Simulation summary

a-Si3N4 with 4.3 NH2/nm² and 4.3 NH/nm², reaction [C5H7O2]* + MoCp2H2 → H* + [C5H7O2]MoH(C5H5)2 (MoCp2H2 = bis(cyclopentadienyl)dihydridomolybdenum) at a full inhibitor layer of acetylacetone (enol) (bound by Hacac + NH2* → C5H7O2* + NH3; 3.4 per nm²), less one molecule per cell,, surface cell area 1.16 nm², p = 10 Pa; transition-state theory on HSE06-D3(BJ)//r2SCAN+rVV10 (remark: not checked against measurements; a higher saddle may lie on the way; a spectator ligand has slipped on or left its metal; an unconfirmed saddle; its edge-sharing tetrahedra may be unusually reactive; one patch of a glass that a learned potential made; the separated products may be too high; the slab has a lower form; with estimated vibrations); log10 of the net rate per site in s⁻¹, ignoring competing reactions (150 °C): -51.1; log10 of the net rate per site in s⁻¹, ignoring competing reactions (250 °C): -41.7; log10 of the net rate per site in s⁻¹, ignoring competing reactions (350 °C): -35.2
Si(100)-(2×1) slab fully H-capped at the dimers, one H per dimer atom, etch step (*Si)2(*SiH)SiF + H2O(g) → (*Si)2SiF(OH) + *SiH2 (H2O breaking the Si-Si dimer bond), 1.18 nm² supercell; HSE06-D3(BJ)//r2SCAN+rVV10 (remark: not checked against measurements); adsorption energy before reaction (negative if bound): -0.24 eV; reaction energy (from the separated reactants to the product): -0.99 eV